tetragonal Ba2ZrRuO6 (P4/mmm)
functional: DFT (PBEsol)
remark: doubtful
magnetic moment: 0.2 μB/atom

monoclinic molybdenum diarsenide (C2/m)
functional: revPBE
density of states within about 0.4 eV of the Fermi level: 0.391 states/eV per atom

rhombohedral GaBSb2 (R3m), Sb_Ga^{0} center, 28-atom supercell, elemental reference states
functional: MACE-MPA-0 (machine-learned potential)
formation energy: 0.8 eV

orthorhombic GaAlSbAs (I2_12_12_1)
functional: WC
remark: doubtful: it includes the strain energy of another functional's geometry
energy of mixing from GaAlSb2 and GaAlAs2 in the P-4m2 structure: 14.37 meV/atom

rock-salt baria(110) (Fm-3m), t_film = 7.8 Å
functional: DFT (PBEsol)
electron affinity: 1.0 eV
observed: BaO (Fm-3m): electron affinity 1.3 eV

tetragonal NiIn2 (I4/mcm), Pt_Ni center, 1/8 substitution
functional: DFT (PBEsol)
substitution energy: -0.8 eV

rhombohedral calcium zirconium sulfide (R32)
functional: DFT (PBE)
bulk modulus: 66 GPa

cubic CoNi3Si8 (Pm-3m)
functional: DFT (PBE)
lattice constant a: 5.405 Å